Mn2NiAl3 (P4/mmm)
functional: MACE-MPA-0 (machine-learned potential)
remark: without LO-TO splitting
top optical phonon: 298 cm-1

Ge2TeSe (P4/mmm)
functional: LDA
remark: without LO-TO splitting
top optical phonon: 107 cm-1

Co4PtAl3 (P4mm)
functional: PET-OMat-S (machine-learned potential)
remark: without LO-TO splitting
top optical phonon: 398 cm-1

Zr₂Co₃NiSi₄ (P-4m2)
functional: PBEsol
remark: without LO-TO splitting
top optical phonon: 509 cm-1

CuHf (Pm-3m)
functional: LDA
remark: without LO-TO splitting
top optical phonon: 150 cm-1

zinc-blende SnC
functional: PBEsol
remark: without LO-TO splitting
top optical phonon: 552 cm-1

PdPt₂Ni₈ (C2/m)
functional: EAM (force field)
remark: without LO-TO splitting
top optical phonon: 276 cm-1

tetragonal CaTiO₃ perovskite, [110] axis strained uniaxially by -1.5%
functional: PBEsol
remark: without LO-TO splitting
top optical phonon: 835 cm-1

MnMoCo₆Ga₄ (I4/mmm)
functional: SevenNet-0 (machine-learned potential)
remark: without LO-TO splitting
top optical phonon: 244 cm-1

PdNi₁₂Ag₃ (P4/mmm)
functional: EAM (force field)
remark: without LO-TO splitting
top optical phonon: 263 cm-1

Sc₅Ag₄Cd (P4/mmm)
functional: PET-OMat-S (machine-learned potential)
remark: without LO-TO splitting
top optical phonon: 200 cm-1

GdSn₃ (Pm-3m)
functional: MACE-MPA-0 (machine-learned potential)
remark: not the ground state; without LO-TO splitting
top optical phonon: 123 cm-1